DFT results

[DFT (LDA)] hexagonal antimony triiodide (SbI₃) (space group P6₃), -3.6% uniaxial strain along [11-20], other dimensions held (remark: doubtful): strain energy per atom = 7.384 meV atom⁻¹, uniaxial stress (tension positive) = -1.804 GPa
[DFT-PBEsol] tetragonal SrCaRu₂O₆ (space group P4/mmm): heat of formation = -1.80 eV atom⁻¹
[DFT-PBEsol] cubic Al₃Te₄ (space group Fd3̄m), on the lattice of In3Te4: electronic density of states near the Fermi level (within about 0.4 eV) = 0.339 states/eV per atom
[DFT-PBEsol] monoclinic W₄Mo₃ (space group C2/m): heat of formation = 0.00 eV atom⁻¹